Computed values

crystal; space group; system; theory; remark; A(¹¹B) principal value (smallest in magnitude) [MHz]; intermediate-magnitude principal value of the ¹¹B hyperfine tensor [MHz]; ¹¹B principal hyperfine component A_zz (largest in magnitude) [MHz]; core contribution to A_iso(¹¹B) [MHz]
h-BN; P6_3/mmc; complex formed by a nitrogen-on-boron antisite defect and a nitrogen-on-boron antisite defect, at the measured lattice, charge -1, spin 1/2, about C1 symmetry, nucleus: B with 3 N at 1.43 to 1.45 Å, 2.43 Å from the atom with the most spin; HSE06 hybrid DFT; "a lower, rearranged state exists; in a test radical the isotropic part was over 25% off the all-electron value"; 14.5; 15.5; 21.3; -1.06